DFT results

## Ca2In2I3Cl3 in Cm
DD-PBE0 results
computed bandgap: 4.3 eV

## AgNiSc2 in P4/mmm
PET-OMat-S (machine-learned potential) results
ΔEf: -0.4 eV atom⁻¹

## CdAlLa2 in P4/mmm
r²SCAN results
atomic volume: 29 Å³/atom

## Pt2S2SeTe in P3m1
r2SCAN+rVV10 results
a-axis length: 3.711 Å
cell parameter along the c axis: 10.60 Å
calculated density: 8.685 g/cm^3
average nearest-neighbour interatomic distance: 2.485 Å

## NbTaCa4N6 in C2
PET-OMat-S (machine-learned potential) results
G_Hill: 52.90 GPa
isotropic Young's modulus in the Voigt–Reuss–Hill (VRH) scheme: 138.1 GPa
VRH Poisson's ratio: 0.305
longitudinal sound speed in the polycrystalline material: 6.414 km s⁻¹
aggregate shear-wave velocity VS: 3.396 km s⁻¹
ΘD (elastic): 451.9 K

## SnSiO4 in I-4, +1.5% biaxial strain in the (001) plane
HSE06+BSE results
binding energy E_bind of the lowest momentum-direct exciton: 1.556 eV
first bright exciton energy EX: 4.104 eV
index of refraction at 589 nm (excitons included): 1.692

## CaRh3SiGe in P-6m2
GGA-PBEsol results
electronic density of states near the Fermi level (within about 0.2 eV): 0.372 states/eV per atom
G_Hill: 86.90 GPa
isotropic Young's modulus in the Voigt–Reuss–Hill (VRH) scheme: 220.9 GPa
C11: 248.5 GPa
C12: 77.68 GPa
C13: 124.0 GPa

## ScY2MgN in P4/mmm
SCAN+rVV10 results
atomic volume: 21 Å³/atom

## Au2GeSb in R-3m
MS-B86bl results
atomic volume: 21 Å³/atom

## magnesium boronitride in P63/m
HSE results
remark: doubtful: it includes the strain energy of another functional's geometry
ΔEf: -0.9 eV atom⁻¹

## BaCd3Te4 in P4/mmm
MACE-MPA-0 (machine-learned potential) results
ΔEf: -0.6 eV atom⁻¹

## 8H-ZnS in P63mc, -1.2% biaxial strain in the (10-10) plane
r²SCAN results
total energy per atom referenced to zero strain: 2.503 meV per atom
avg. in-plane stress (+ = tension): -1.718 GPa